Simulation summary

Compound	Symmetry	Case	Functional	Remark	Binding energy of interstitial O to the vacancy (positive if they attract, without zero-point energy) [eV]	Binding energy of interstitial O to the vacancy (positive if they attract, with zero-point energy from r2SCAN) [eV]
Ni-Al compound Ni2Al3	P-3m1	O trapped at a vacancy of Ni, O adjacent to 4 Al	r2SCAN+rVV10 on rescaled r2SCAN geometries	not checked against measurements	1.09	1.09